First-principles data

Q: What does HSEsol give for Ti<sub>6</sub>CuSn<sub>2</sub> (P-62m)?
A: The cell volume per atom is 17.0 Å³/atom.